First-principles data

DFT-PBEsol run on monoclinic magnesium metasilicate [C2/m] finished: CBM effective mass = 0.39 m_e
MACE-MPA-0 (machine-learned potential) run on rhombohedral Hf2CoAuSn2 [R3m] finished: bulk modulus = 128 GPa